First-principles data

optB88-vdW run on CaFCl (P4/nmm), +0.75% biaxial strain in the (001) plane finished: electron effective mass m* = 0.78 mₑ
PBE run on Li8HfO6 (#148) (remark: doubtful) finished: electron effective mass m* = 1.57 mₑ
PBE run on SnSi7 (#215) (remark: doubtful: the gap is so narrow that the bands may be inverted) finished: electron effective mass m* = 0.24 mₑ
revPBE run on baddeleyite TiO2, biaxial ε_∥ = -0.5%, (010) plane finished: electron effective mass m* = 1.71 mₑ [experiment: unstrained TiO2 (anatase, I41/amd): electron mass = 1 m_e (approximate)]
PBEsol run on KCs3BrICl2 (#123), strained +1.5% in shear between [001] and [100] finished: electron effective mass m* = 0.40 mₑ
rev-vdW-DF2 run on Sc2Ge2S5 (#164) finished: electron effective mass m* = 0.37 mₑ
r2SCAN run on Sc4InN5 (#71), +2.4% [001] uniaxial strain, lateral dimensions fixed finished: electron effective mass m* = 0.35 mₑ
GFN1-xTB (tight binding) run on MoSe2, sheet finished: electron effective mass m* = 0.59 mₑ
GLLB-SC run on Y2PF3 (#65), under 4 GPa finished: electron effective mass m* = 1.01 mₑ
r2SCAN run on AlB3N2As2 (Pmm2) finished: electron effective mass m* = 0.47 mₑ
optB88-vdW run on Sc2AlN3 (Immm), +1% biaxial strain in the (001) plane, other dimensions held (remark: doubtful) finished: electron effective mass m* = 0.34 mₑ
PBEsol run on BaSrF2Br2 (R-3m) finished: electron effective mass m* = 0.88 mₑ